CrB-type NbB (Cmcm), (100) surface, 9.8 Å film by r2SCAN → D(E) averaged from about 0.2 eV below to about 0.2 eV above EF 0.444 states/eV per atom
(0 1 0) orthorhombic TiWB2 surface (Pmc2_1, No. 26), 9.0-Å-thick slab by PBEsol → D(E) averaged from about 0.2 eV below to about 0.2 eV above EF 0.501 states/eV per atom
CaRuCoSi2 (I-4m2), (100) surface, 6.0 Å film by WC → D(E) averaged from about 0.2 eV below to about 0.2 eV above EF 0.775 states/eV per atom
(1 0 0) orthorhombic Nb2CN surface (Imm2, No. 44), 6.0-Å-thick slab by PBEsol → D(E) averaged from about 0.2 eV below to about 0.2 eV above EF 0.684 states/eV per atom
(11-20) θ-TaN surface (P-6m2, No. 187), 8.8-Å-thick slab by r2SCAN → D(E) averaged from about 0.2 eV below to about 0.2 eV above EF 0.488 states/eV per atom
rhombohedral AlBiS2 (R-3m, No. 166) by HISS → D(E) averaged from about 0.2 eV below to about 0.2 eV above EF 0.098 states/eV per atom
Ta2Rh3 (Fdd2), (010) surface, 13.1 Å film by r2SCAN+SOC → D(E) averaged from about 0.2 eV below to about 0.2 eV above EF 0.842 states/eV per atom
Mg4La2PtAg (Amm2), (110) surface, 9.7 Å film by r2SCAN → D(E) averaged from about 0.2 eV below to about 0.2 eV above EF 0.714 states/eV per atom